Task: estimate the DD-r2SCAN + one-dimensional multiphonon theory with HSE06 coupling result for vanadium on the Ti site in anatase titanium dioxide (I4_1/amd, no. 141) (net spin 0 μB at charge +1 and 1 μB at charge 0) (remark: the carrier changes its orbital on the way; the host also self-traps holes; such values missed their lab check badly, and real capture can be far faster).
Answer: direct multiphonon capture cross-section at 300 K (hole capture at charge 0) 1.9e-21 cm²

Task: estimate the r2SCAN + one-dimensional multiphonon theory with HSE06 coupling result for Si on C's site next to interstitial H in C (Fd-3m) (net spin 1 μB at charge 0 and 0 μB at charge -1, in a metastable form at charge 0) (remark: the pair isn't bound at some charges; other routes probably dominate; such values missed their lab check badly, and real capture can be far faster).
Answer: direct multiphonon capture cross-section at 300 K (electron capture at charge 0) 2.8e-23 cm²

Q: What does HSE06 + one-dimensional multiphonon theory give for Ti on the La site (Ti_La) in hexagonal lanthanum oxide (net spin 1 μB at charge 0 and 0 μB at charge -1, in a metastable form at charge -1) (remark: a lower electronic state was found; from an extrapolated curve; such values missed their lab check badly, and real capture can be far faster)?
A: The direct multiphonon capture cross-section at 300 K (electron capture at charge 0) is 6.3e-16 cm², the direct multiphonon capture cross-section at 150 K (electron capture at charge 0) is 7.5e-17 cm², the direct multiphonon capture cross-section at 450 K (electron capture at charge 0) is 1.6e-15 cm², the direct multiphonon capture coefficient at 300 K (electron capture at charge 0) is 7.2e-09 cm³/s and the activation energy of the capture cross-section near 300 K (electron capture at charge 0) is 0.07 eV.

Task: estimate the HISS + one-dimensional multiphonon theory with HSE06 coupling result for the Li-Mg pair (Li_i–Mg_Si) in low quartz (silica) (net spin 1 μB at charge 0 and 0 μB at charge -1) (remark: the carrier changes its orbital on the way; from an extrapolated curve; other routes probably dominate; such values missed their lab check badly, and real capture can be far faster).
Answer: direct multiphonon capture cross-section at 300 K (hole capture at charge -1) 2.8e-15 cm²